Simulation summary

Crystal & Case & Functional & Remark & Adsorption energy before reaction (negative if bound) [eV] & Reaction energy (from the separated reactants to the product) [eV] \\
\hline
otherwise H-covered Si(111) & reaction Ga(CH3)3(g) → Ga(CH3)2* + CH3* (dissociative adsorption) at two neighbouring top atoms (bare Si and bare Si), 1.15 nm² cell & rev-vdW-DF2//r²SCAN+rVV10 & not checked against measurements & -0.68 & -3.04 \\